Computed values

## a free-standing (111) film of 5 cation layers cut from polar orthorhombic (Pca21) HfO2, polar axis c, at +3% biaxial strain, bare
PBEsol on r2SCAN+rVV10 geometries results
remark: not checked against measurements
parent-crystal energy at the film's strain, referenced to the bulk monoclinic P21/c phase at zero strain: 123.0 meV per cation
vacuum level step across the film (positive-polarization side minus negative-polarization side): -0.73 eV

## vacuum-separated Hf0.5Zr0.5O2 (001) slab containing 6 cation planes and constructed from the non-centrosymmetric orthorhombic structure (space group Pca2_1), polar axis c, Hf and Zr in alternate planes, at +3% biaxial strain, with 1 × (OH⁻ added on the positive face and H⁺ added on the negative face) per 28 Å² cell
HSE06 on r2SCAN+rVV10 geometries results
remark: not checked against measurements
parent-crystal energy at the film's strain, referenced to the bulk monoclinic P21/c phase at zero strain: 146.0 meV per cation